OFR2 predicts that Au2Al in Immm (at the lattice parameters of Cd2Al) has a near-Fermi-level density of states (DOS, window half-width ≈ 0.2 eV) of 0.387 states/eV per atom and an average Fermi velocity of 9.877 10⁵ m/s.

PBEsol predicts that KCu3S2 in R-3m has a near-Fermi-level density of states (DOS, window half-width ≈ 0.2 eV) of 0.133 states/eV per atom.